DFT results

Calculations on ZrNiCuAl (F-43m) with r2SCAN (remark: without LO-TO splitting) yield an ω$_{max}$(Γ) of 280 1/cm. Calculations on Zn$_{4}$Al$_{3}$GaAs$_{4}$O$_{4}$ (P1) with r2SCAN yield a lowest optical phonon frequency at Γ (imaginary shown as negative) of 76.57 1/cm.